| Formula | Symmetry | System | Theory | DOS within ~0.4 eV of E$_{F}$ [states/eV per atom] |
|---|---|---|---|---|
| cubic AlCu$_{2}$Sc | No. 225 | neutral Al$_\text{Cu}$, 32 atoms per supercell | DFT-HSE06 | 0.215 |
| rhombohedral Cu$_{5}$Rh$_{3}$ | No. 166 | - | r²SCAN+D3(BJ)-ATM | 0.871 |